formula	case	functional	remark	distance between Co and its nearest neighbor F in the +2 charge state [angstrom]	Δr(Co) from the lattice site, q = +2 [angstrom]	distance between Co and its nearest neighbor F in the +1 charge state [angstrom]	Δr(Co) from the lattice site, q = +1 [angstrom]	distance between Co and its nearest neighbor F in the -1 charge state [angstrom]	Δr(Co) from the lattice site, q = -1 [angstrom]
fluorite calcium difluoride	Co dopant on a Ca site	HSE06	this charge state isn't settled	1.77	0.46	1.88	0.16	2.34	0.05